DFT results

Formula & System & Theory & Remark & Result \\
\hline
OH-terminated α-cristobalite SiO$_{2}$(101) with 4.9 single Si-OH groups per nm² & band of the Si-O stretch of OH bonded to Hf and Si (one mode per cell) at the reacting site after the step Si-O-H* + HfCl4 → Si-O-HfCl3* + HCl (earlier: SiCl4 binds at O-H and loses Cl as HCl, then H2O replaces the grafted group's Cl with OH, releasing HCl (three times)), in-plane cell area of 1.6 nm² & rev-vdW-DF2 & not checked against measurements; the product may have lower forms & IR intensity per cell from the dynamic dipole normal to the surface 66 km/mol \\
bare Ru(0001) & band of the symmetric Ru-Si stretch of SiH bonded to three Ru (one mode per cell) at the reacting site before the step SiH3* → SiH2* + H* (earlier: SiH4 dissociates at its bond to H), 1.0 nm² cell & r2SCAN+rVV10 & not checked against measurements; other bonds also changed, which the equation doesn't show & IR intensity per cell from the dynamic dipole normal to the surface 3.5 km/mol \\
silicon (001) (clean, 2x1 reconstruction) & band of the antisymmetric deformation of CH3 bonded to Ge (2 modes per cell) at the reacting site after the step GeH3CH3(g) → GeH2CH3* + H* (at the two atoms of one dimer (bare Si and bare Si)), in-plane cell area of 2.4 nm² & GGA-PBEsol & not checked against measurements; the product may have lower forms; rough, from few k-points & infrared intensity per cell, sum of the two in-plane polarizations 35 km/mol \\
(0001)-oriented β-Si$_{3}$N$_{4}$ with 6.0 NH$_{2}$ and 6.0 NH surface species per nm² & band of the symmetric N-H stretch of weakly hydrogen-bonded NH2 bonded to Si (2 modes per cell) at the reacting site after the step N-H* + HfI4 → N-HfI3* + HI, in-plane cell area of 1.5 nm² & GGA-PBEsol & not checked against measurements; the product may have lower forms; rough, from few k-points & infrared intensity per cell, sum of the two in-plane polarizations 980 km/mol \\